DFT results

* YTe in P-6m2: r2SCAN+rVV10 resistivity–mean free path product along the worst axis 44.9 ×10⁻¹⁶ Ω m², spin polarization of the current 3 %
* Ti4PdZn in P4/mmm: DFT (r2SCAN) real part of the dielectric function at 633 nm -2.1, imaginary permittivity ε″ at 633 nm 26
* CaNb2O(P4O13)(P2O7) in C2/m: DFT (r2SCAN) theoretical density 2.83 g cm⁻³
* RbK3P2O7 in C222_1: r2SCAN shifted to the HSE06 gap refractive index at 589 nm for light polarized along a 1.53, refractive index for 589 nm light polarised parallel to the b-axis 1.54, real part of the refractive index for E ∥ c at 589 nm 1.53
* Fe4Ni5Rh2 in P-1: DFT (r2SCAN) g(E_F) 0.71 per eV per atom
* LiICl6 in C2/m: hybrid DFT (HSE06) calculated band-gap energy 2.75 eV
* Zr6NiSb2 in P-62m: DFT (r2SCAN) Im ε_inter at ħω = 0.5 eV 41, Im ε_inter at ħω = 0.75 eV 34, Im ε_inter at ħω = 1 eV 31, Im ε_inter at ħω = 1.25 eV 33, Im ε_inter at ħω = 1.5 eV 30, Im ε_inter at ħω = 2 eV 20
* olivine-type Ca2SiSe4: r2SCAN+rVV10 modulus of rigidity 16.7 GPa, E 43.9 GPa, Poisson's ratio 0.32, theoretical density 3.61 g cm⁻³, bulk modulus 38.9 GPa, universal anisotropy index A^U 0.48
* C7H6ClNO5 in P-1: r2SCAN+rVV10 V_zz(N) -2.56 ×10²¹ V/m², EFG asymmetry (N) 0.07, N quadrupolar coupling constant C_Q (absolute value) 1.27 MHz, position of the highest-frequency peak in the nitrogen NQR spectrum 0.970 MHz, V_zz(Cl) 36.9 ×10²¹ V/m², EFG asymmetry (Cl) 0.16
* RbInNpCl6 in P4_2nm: r2SCAN+rVV10 magnetic moment at the Np site 2.88 μB
* CeVSbO6 in P-31c: r2SCAN+U saturation magnetic polarisation J_s 0.20 T
* EuSi in Cmcm: DFT (r2SCAN) volume 24.9 A^3/atom
* PdVF6 in P-1: r2SCAN+U avg. Bader vol. (Pd) 14.6 Å3, avg. Bader vol. (V) 6.5 Å3, avg. Bader vol. (F) 13.7 Å3
* LaNiCu4 in P-6m2: DFT (r2SCAN) CIE L* 81, CIE a* 1, b* (CIELAB color) 9, CIE 1976 a,b chroma 9
* CaV2TeO8 in C2/m: r2SCAN shifted to the HSE06 gap index of refraction at 27° to the a-axis for a wavelength of 589 nm 2.32, refractive index at 589 nm at 27° to the c axis 2.36, refractive index for 589 nm light polarised parallel to the b-axis 2.44
* Hg5CrO6 in C2/c: r2SCAN+U m_e* along b 0.26 m0, electron m* at 8° relative to the a axis 0.34 m0, electron effective mass at 8° from the normal to the ab plane 1.9 m0